Simulation summary

PET-OMat-S+D3(BJ) (machine-learned potential) run on SnPtS4 (space group P-3m1), antimony on the sulfur site (next to 3 Pt), 1/16 substitution finished: ΔE_sub = 0.77 eV
DFT-PBE run on Si3GeO8 (space group P1), aluminum on the silicon site (site 1 of 3), 1/6 substitution finished: ΔE_sub = 2.28 eV
vdW-DF-cx run on B1 ScN, sulfur on the nitrogen site, 1/16 substitution (remark: doubtful: it includes the strain energy of another functional's geometry) finished: ΔE_sub = 1.34 eV
PET-OMAD-S (machine-learned potential) run on Ti2SiGe (space group P2/m), zinc on the germanium site, biaxially strained by +1.5% in the ordered crystal's own (001) plane, 1 out of 6 finished: ΔE_sub = 0.32 eV
DFT-r2SCAN run on Mn (space group Fm-3m), nickel on a lattice site, 1/27 substitution (remark: doubtful) finished: ΔE_sub = 0.14 eV
MACE-MPA-0 (machine-learned potential) run on NbNiSi (space group F-43m), iron on the niobium site, 1/8 substitution finished: ΔE_sub = 1.03 eV
DFT (LDA) run on Si7Ge (space group Cm), arsenic on the germanium site, 1/4 substitution (remark: doubtful: it includes the strain energy of another functional's geometry) finished: ΔE_sub = 0.31 eV
PET-MAD-S 1.6 (machine-learned potential) run on Pd2Si (space group P31m), germanium on the silicon site (site 2 of 2), 1/9 substitution finished: ΔE_sub = 0.70 eV